DFT results

[r2SCAN+U] Li8Mn2Pa2O11 (lithium manganese protactinium oxide) (P1): mean Bader basin volume (Li) = 3.1 Å³, mean Bader basin volume (Mn) = 10.2 Å³, mean Bader basin volume (Pa) = 15.8 Å³, mean Bader basin volume (O) = 15.9 Å³
[DFT-r2SCAN] Ta2Ir2InSb (tantalum iridium indium antimonide) (I-42d): mean Bader basin volume (Ta) = 15.5 Å³, mean Bader basin volume (Ir) = 24.2 Å³, mean Bader basin volume (In) = 18.4 Å³, mean Bader basin volume (Sb) = 20.9 Å³
[DFT-r2SCAN] La2Ni4CuSb3 (lanthanum nickel copper antimonide) (P-4m2): mean Bader basin volume (La) = 21.6 Å³, mean Bader basin volume (Ni) = 15.2 Å³, mean Bader basin volume (Cu) = 15.5 Å³, mean Bader basin volume (Sb) = 23.9 Å³
[r2SCAN+rVV10] Rb4La3NpSe8 (rubidium lanthanum neptunium selenide) (R-3m): mean Bader basin volume (Rb) = 29.0 Å³, mean Bader basin volume (La) = 22.4 Å³, mean Bader basin volume (Np) = 22.9 Å³, mean Bader basin volume (Se) = 40.7 Å³
[DFT-r2SCAN] intermetallic Ca2FeIr2 (Immm): mean Bader basin volume (Ca) = 13.6 Å³, mean Bader basin volume (Fe) = 17.6 Å³, mean Bader basin volume (Ir) = 28.0 Å³
[r2SCAN+rVV10] C11H13NO (P21): mean Bader basin volume (C) = 9.7 Å³, mean Bader basin volume (H) = 6.6 Å³, mean Bader basin volume (O) = 17.8 Å³, mean Bader basin volume (N) = 10.6 Å³
[DFT-r2SCAN] intermetallic ScCu5Ga2 (P4/mmm): mean Bader basin volume (Sc) = 10.2 Å³, mean Bader basin volume (Cu) = 13.4 Å³, mean Bader basin volume (Ga) = 15.2 Å³
[DFT-r2SCAN] CeRhTe (cerium rhodium telluride) (F-43m): mean Bader basin volume (Ce) = 21.2 Å³, mean Bader basin volume (Rh) = 21.2 Å³, mean Bader basin volume (Te) = 31.7 Å³
[DFT-r2SCAN] Heusler Ru2MnGa: mean Bader basin volume (Ru) = 16.1 Å³, mean Bader basin volume (Mn) = 9.8 Å³, mean Bader basin volume (Ga) = 11.0 Å³
[DFT-r2SCAN] ZrMn6Sn4Ge2 (zirconium manganese tin germanide) (P6/mmm): mean Bader basin volume (Zr) = 15.8 Å³, mean Bader basin volume (Mn) = 13.0 Å³, mean Bader basin volume (Sn) = 22.8 Å³, mean Bader basin volume (Ge) = 19.5 Å³
[r2SCAN+rVV10] CsAuPaS3 (cesium gold protactinium sulfide) (Cmcm): mean Bader basin volume (Cs) = 35.9 Å³, mean Bader basin volume (Au) = 22.7 Å³, mean Bader basin volume (Pa) = 19.9 Å³, mean Bader basin volume (S) = 28.8 Å³
[DFT-r2SCAN] Zr8Sn4CN3 (P-3m1): mean Bader basin volume (Zr) = 14.4 Å³, mean Bader basin volume (Sn) = 27.9 Å³, mean Bader basin volume (C) = 14.5 Å³, mean Bader basin volume (N) = 12.8 Å³
[DFT-r2SCAN] SrLaGaGe (strontium lanthanum gallium germanide) (Amm2): mean Bader basin volume (Sr) = 21.0 Å³, mean Bader basin volume (La) = 27.6 Å³, mean Bader basin volume (Ga) = 31.9 Å³, mean Bader basin volume (Ge) = 33.3 Å³
[DFT-r2SCAN] VCuZnAl (P4mm): mean Bader basin volume (V) = 13.0 Å³, mean Bader basin volume (Cu) = 14.9 Å³, mean Bader basin volume (Zn) = 14.1 Å³, mean Bader basin volume (Al) = 11.7 Å³
[r2SCAN+rVV10] LaCeO2Br2 (P4mm): mean Bader basin volume (La) = 19.2 Å³, mean Bader basin volume (Ce) = 18.7 Å³, mean Bader basin volume (O) = 12.8 Å³, mean Bader basin volume (Br) = 31.1 Å³
[DFT-r2SCAN] Cs3OsH7 (Fmm2): mean Bader basin volume (Cs) = 36.5 Å³, mean Bader basin volume (Os) = 19.5 Å³, mean Bader basin volume (H) = 9.5 Å³
[DFT-r2SCAN] intermetallic Zr4Co2Zn5 (P2/m): mean Bader basin volume (Zr) = 15.4 Å³, mean Bader basin volume (Co) = 16.2 Å³, mean Bader basin volume (Zn) = 18.8 Å³
[r2SCAN+U] apatite-type Ba5Mn3O12Cl: mean Bader basin volume (Ba) = 24.3 Å³, mean Bader basin volume (Mn) = 7.9 Å³, mean Bader basin volume (Cl) = 29.6 Å³, mean Bader basin volume (O) = 16.3 Å³
[DFT-r2SCAN] La2AgSi3 (Imm2): mean Bader basin volume (La) = 22.6 Å³, mean Bader basin volume (Ag) = 23.4 Å³, mean Bader basin volume (Si) = 22.2 Å³
[DFT-r2SCAN] intermetallic Ca3PdAg8 (R3m): mean Bader basin volume (Ca) = 14.7 Å³, mean Bader basin volume (Pd) = 25.0 Å³, mean Bader basin volume (Ag) = 22.3 Å³
[DFT-r2SCAN] Sr3Pt2Sn4 (C2/m): mean Bader basin volume (Sr) = 19.1 Å³, mean Bader basin volume (Pt) = 32.3 Å³, mean Bader basin volume (Sn) = 30.2 Å³
[r2SCAN+rVV10] C14H8Cl2N2O4 (P-1): mean Bader basin volume (C) = 8.9 Å³, mean Bader basin volume (H) = 4.9 Å³, mean Bader basin volume (O) = 16.5 Å³, mean Bader basin volume (N) = 13.9 Å³, mean Bader basin volume (Cl) = 28.8 Å³
[DFT-r2SCAN] intermetallic HfTiAuIn (P4mm): mean Bader basin volume (Hf) = 16.4 Å³, mean Bader basin volume (Ti) = 12.3 Å³, mean Bader basin volume (Au) = 23.5 Å³, mean Bader basin volume (In) = 24.4 Å³
[r2SCAN+U] BaVSi2O7 (I4/m): mean Bader basin volume (Ba) = 24.7 Å³, mean Bader basin volume (V) = 7.8 Å³, mean Bader basin volume (Si) = 2.7 Å³, mean Bader basin volume (O) = 15.0 Å³